InGaZnO$_4$ in the amorphous phase, O atom (neighbours Ga at 1.84 Å (which has 4 O), Ga at 1.87 Å (3 O), Zn at 1.94 Å (5 O); 3.18 Å from the defect) at an O vacancy holding one H (charge 0; as H on metal; the missing O was bonded to 1 Ga and 3 Zn; nearest metals Zn at 1.7 Å, Zn at 1.9 Å, Ga at 2.1 Å, Zn at 2.2 Å and In at 3.4 Å) / LAK on r2SCAN geometries (remark: not checked against measurements; a learned potential made the glass; it may ionize in a larger cell; this form is never the stable one in HSE06) / ¹⁷O a$_{iso}$: -41.7 MHz / principal ¹⁷O hyperfine coupling constant of smallest magnitude: -29.7 MHz / ¹⁷O HFC tensor principal value of intermediate magnitude: -29.7 MHz / oxygen-17 principal hyperfine parameter A of largest magnitude: -65.6 MHz
amorphous indium gallium zinc oxide with an atomic ratio of In:Ga:Zn = 10:1:1, O atom (neighbours In at 2.08 Å (which has 5 O), In at 2.19 Å (5 O), In at 2.22 Å (4 O), In at 2.43 Å (5 O); 3.19 Å from the defect) at an O vacancy (charge +1; the missing O was bonded to 2 In and 1 Ga; nearest metals In at 1.8 Å, In at 2.2 Å, Ga at 2.8 Å, In at 3.2 Å and In at 3.5 Å) / r2SCAN meta-GGA (remark: not checked against measurements; a learned potential made the glass; it may ionize in a larger cell; this form is never the stable one in HSE06) / ¹⁷O a$_{iso}$: -58.1 MHz / principal ¹⁷O hyperfine coupling constant of smallest magnitude: -43.1 MHz / ¹⁷O HFC tensor principal value of intermediate magnitude: -43.3 MHz / oxygen-17 principal hyperfine parameter A of largest magnitude: -87.9 MHz
amorphous Ga-Zn oxide (Ga:Zn = 5:1), O atom (neighbours Ga at 1.80 Å (which has 3 O), Ga at 1.82 Å (4 O); 3.53 Å from the defect) at an O vacancy holding one H (charge 0; as H on metal; the missing O was bonded to 3 Ga; nearest metals Ga at 1.8 Å, Ga at 1.9 Å, Ga at 2.5 Å, Ga at 3.0 Å and Zn at 3.0 Å) / LAK on r2SCAN geometries (remark: not checked against measurements; a learned potential made the glass; this form is never the stable one in HSE06) / ¹⁷O a$_{iso}$: -46.7 MHz / principal ¹⁷O hyperfine coupling constant of smallest magnitude: -19.9 MHz / ¹⁷O HFC tensor principal value of intermediate magnitude: -20.8 MHz / oxygen-17 principal hyperfine parameter A of largest magnitude: -99.6 MHz
Ga$_2$O$_3$ in the amorphous phase, O atom (neighbours Ga at 1.90 Å (which has 3 O), Ga at 1.99 Å (6 O), Ga at 2.01 Å (4 O), Ga at 2.24 Å (5 O); 2.77 Å from the defect) at an O vacancy holding one H (charge 0; as H on metal; the missing O was bonded to 3 Ga; nearest metals Ga at 2.0 Å, Ga at 2.1 Å, Ga at 2.1 Å, Ga at 3.0 Å and Ga at 3.2 Å) / r2SCAN meta-GGA (remark: not checked against measurements; a learned potential made the glass; this form is never the stable one in HSE06) / ¹⁷O a$_{iso}$: -59.2 MHz / principal ¹⁷O hyperfine coupling constant of smallest magnitude: -47.0 MHz / ¹⁷O HFC tensor principal value of intermediate magnitude: -47.3 MHz / oxygen-17 principal hyperfine parameter A of largest magnitude: -83.4 MHz